{"formula": "surface-fluorinated (-111)-oriented monoclinic HfO2 (fluorine areal density 18.3 nm⁻²)", "case": "F atom (bonded to C; one of 2 alike) of intact adsorbed CHF3, adsorbate coverage of 0.76 per nm²", "xc": "r²SCAN+rVV10", "remark": "the surface is metastable, as it has a lower form", "bond length d(F-C) [Å]": 1.32, "height above the topmost non-hydrogen atom of the adsorbate-free surface [Å]": 1.2}
{"formula": "Ru(0001) slab with H adatoms in threefold fcc sites at full monolayer coverage", "case": "F atom (bonded to C; one of 3 alike) of intact adsorbed CF3, adsorbate coverage of 0.99 per nm²", "xc": "r²SCAN+rVV10", "remark": "at best metastable, as a reacted form is lower", "bond length d(F-C) [Å]": 1.35, "height above the topmost non-hydrogen atom of the adsorbate-free surface [Å]": 3.0}